DFT results

Formula & Symmetry & System & Theory & Defect formation energy [eV] \\
\hline
Mg$_{3}$HgZn$_{2}$Te$_{6}$ (magnesium mercury zinc telluride) & P3m1, #156 & point defect V$_{Te}$ (q = 0) (site 3 of 6), 36 atoms per supercell, pure elements as reference & PBEsol & 3.04 \\